Computed values

Task: estimate the r2SCAN result for Cs2CuMnCl6 [C2/m, No. 12].
Answer: maximum local magnetic moment 4.37 Bohr magnetons, μ_0M_s 0.17 T and energy change from FM to the most stable non-FM ordering -13 meV per magnetic atom

Q: What does r2SCAN+U give for Ti2V4O9 [P-3c1, No. 165]?
A: The maximum local magnetic moment is 1.85 Bohr magnetons, the μ_0M_s is 0.00 T and the energy change from FM to the most stable non-FM ordering is -83 meV per magnetic atom.

Task: estimate the r2SCAN+rVV10 result for Co3Ni [Pm-3m, No. 221].
Answer: maximum local magnetic moment 1.98 Bohr magnetons, μ_0M_s 1.72 T, Fermi-level spin polarization magnitude 67 % and energy change from FM to the most stable non-FM ordering 174 meV per magnetic atom

Q: What does r2SCAN give for Y4NiMn3O12 [P-1, No. 2]?
A: The maximum local magnetic moment is 3.27 Bohr magnetons, the μ_0M_s is 0.689 T and the energy change from FM to the most stable non-FM ordering is 6 meV per magnetic atom.